Mg2O6OsTc [R3] was studied in r2SCAN, where its magnetic moment per atom equals 0.10 Bohr magnetons per atom. Within r²SCAN+rVV10, a K2PdPoSe(010) slab [Imm2] is found to have a valence band maximum below the vacuum level of 2.55 eV.